DFT results

* single adatom of Au at a step of type A (square microfacet) on Os(0001): r2SCAN+rVV10 distance to the nearest Os atom (at the step's foot) 2.73 Å, Bader charge (at the step's foot) -0.29 e, magnitude of its Hirshfeld spin moment (at the step's foot) 0.00 μB